DFT results

Task: estimate the r²SCAN result for a free-standing 0.98 nm diameter [100] nanowire of Rh (Fm-3m) (21 atoms per repeat, 300 K, current along the wire) (remark: not checked against measurements; magnetic here, unlike the bulk, perhaps spuriously; functionals differ widely on its moments).
Answer: ballistic conductance (Fermi level shifted by -0.2 eV) 8.73 G₀, ballistic conductance (Fermi level shifted by -0.1 eV) 10.7 G₀, ballistic conductance (Fermi level shifted by +0.1 eV) 8.61 G₀ and ballistic conductance (Fermi level shifted by +0.2 eV) 7.75 G₀

Q: What does r²SCAN give for an unsupported nanowire of diameter 0.65 nm with its axis along [001], made of copper dialuminide (CuAl2) (I4/mcm, No. 140) (longitudinal transport at 300 K, one 11-atom Al7Cu4 unit per period) (remark: not checked against measurements; partly reconstructed from the ideal cut)?
A: The ballistic conductance (Fermi level shifted by -0.2 eV) is 2.96 G₀, the ballistic conductance (Fermi level shifted by -0.1 eV) is 2.98 G₀, the ballistic conductance (Fermi level shifted by +0.1 eV) is 2.00 G₀ and the ballistic conductance (Fermi level shifted by +0.2 eV) is 0.948 G₀.